Simulation summary

GAM predicts that the neutral indium vacancy (4-fold site) in RbIn4 (space group I4/mmm) (supercell size: 25 atoms) has a density of states within about 0.4 eV of the Fermi level of 0.406 states/eV per atom.

DFT-PBEsol predicts that the (001) surface of Ca3InGa (space group Cmcm) (5.3 Å film) has a calculated band gap of 0.00 eV.

DFT (r2SCAN) predicts that the neutral nitrogen vacancy (site 3 of 4) in Hf3Si3N8 (space group C2) (supercell size: 28 atoms) has a largest shift of a host atom of 0.223 Å.

hybrid DFT (HSE06) gives a (110)-oriented Ba3Ca surface (space group P4/mmm) (16.9 Å thick) a density of states within about 0.2 eV of the Fermi level of 1.263 states/eV per atom.

PET-OMat-S (machine-learned potential) predicts that the (110) surface of Ti4NiZn (space group P4/mmm) (4.2 Å film) has a surface energy of 1.69 J/m2.

hybrid DFT (HSE06) predicts that neutral sulfur on the antimony site (site 3 of 3) in a sheet of Sb6STe8 (30 atoms per supercell, pure elements as reference) (remark: doubtful: it includes the strain energy of another functional's geometry) has a formation energy of 1.76 eV.

hybrid DFT (HSE06) predicts that a (100)-oriented Sc3AuO6 surface (space group P-1) (6.4 Å thick) has an electron affinity of 2.92 eV.

DFT (LDA) predicts that Hg substituting for In in Nb3In (space group Pm-3n) (1 in 8) has a substitution energy of 0.23 eV.

DFT (r2SCAN) gives a (010)-oriented Ag3Zn3Ga2 surface (space group C2/m) (6.8 Å thick) a work function of 4.09 eV.

rVV10 gives In2ZrI6 (space group R-3) (remark: doubtful) a hole mass (harmonic mean over directions) of 0.626 m_e.

DFT (r2SCAN) gives a ruthenium atom occupying an iridium lattice site in ZrIr2Zn (space group Fm-3m) (substituted fraction x = 1/16) a density of states within about 0.4 eV of the Fermi level of 0.171 states/eV per atom.

MACE-MPA-0 (machine-learned potential) predicts that Na4PtO4 (space group I4/m) has a formation energy of -1.30 eV/atom.

DFT-PBEsol gives Ir substituting for Os in UOs3B2 (space group P6/mmm) (11.1% Ir) a lattice constant a of 5.524 Å, a lattice constant c of 2.941 Å, a mean distance from the doped site to its 4 nearest neighbours of 2.175 Å and a change in volume per atom of 0.129 %.

hybrid DFT (HSE06) predicts that a (100)-oriented YbAg2Si2 surface (space group I4/mmm) (6.2 Å thick) (remark: doubtful) has a work function of 4.08 eV.

DFT (r2SCAN) predicts that neutral tantalum on the niobium site (site 1 of 3) in TaNb7 (space group I4/mmm) (supercell of 32 atoms, under tantalum-rich conditions) has a formation energy of 0.00 eV.

SOGGA11 predicts that a neutral carbon interstitial defect in ilmenite CdSnO3 (40 atoms per supercell, pure elements as reference) (remark: doubtful: it includes the strain energy of another functional's geometry) has a formation energy of 5.52 eV.